Computed values

compound  symmetry  method  remark  energy of formation [eV per atom]
PbHgLa₂Si₂  #44  rSCAN  doubtful: it includes the strain energy of another functional's geometry  -0.47
AlGa₂ScS₆  #146  r2SCAN  doubtful: it includes the strain energy of another functional's geometry  -1.13
Ta3RuC2  P63/mmc  MACE-MPA-0 (machine-learned potential)  -  -0.50
MoFePSb  #6  PET-OMat-S (machine-learned potential)  -  -0.14
H₂TaNbSe₆  #146  SevenNet-0 (machine-learned potential)  doubtful: it includes the strain energy of another functional's geometry  -0.35
AlInSb₂  #26  PBEsol  -  -0.08
Hf₃ZrO₈  #65  r2SCAN  -  -3.74
NbTa₂N₃  #174  MS2  doubtful: it includes the strain energy of another functional's geometry  -1.23